Simulation summary

| Compound | Space group | System | Method | Intraband plasma energy ħω_p [eV] |
|---|---|---|---|---|
| Sr4Cu4Cd | No. 164 | - | r²SCAN, from the optical spectrum | 3.79 |
| AuAlSi | No. 216 | - | r²SCAN+rVV10, from the optical spectrum | 4.91 |
| NaMo6Se8 | No. 148 | - | r²SCAN, from the optical spectrum | 1.37 |
| Li5Hg2Bi5 | No. 107 | - | r²SCAN+rVV10, from the optical spectrum | 7.12 |
| Sc3OsC4 | No. 71 | - | r²SCAN, from the optical spectrum | 3.54 |
| ThB2 | No. 191 | - | r²SCAN, from the optical spectrum | 4.51 |
| PdPtTe3 | No. 166 | - | r²SCAN, from the optical spectrum | 4.01 |
| NaBaCd4As4 | No. 10 | wavelength: 1550, thickness: 10 | r²SCAN, from the optical spectrum | 2.02 |
| shandite-type Ni3Pb2Se2 | - | - | r²SCAN+rVV10, from the optical spectrum | 2.45 |
| NaBa2Au3 | No. 164 | - | r²SCAN, from the optical spectrum | 3.94 |
| Ba2Ru2Ge | Immm | wavelength: 633, thickness: 10 | PBEsol, from the optical spectrum | 3.82 |
| BaCu6As2 | No. 123 | - | r²SCAN, from the optical spectrum | 4.45 |
| LiInGa | No. 51 | wavelength: 250, thickness: 10 | PBEsol, from the optical spectrum | 5.33 |
| CaIn7Ga | No. 42 | - | r²SCAN, from the optical spectrum | 6.67 |
| SrHf2S4 | No. 10 | - | r²SCAN, from the optical spectrum | 3.93 |
| Li2ZnAl | No. 216 | - | r²SCAN, from the optical spectrum | 7.22 |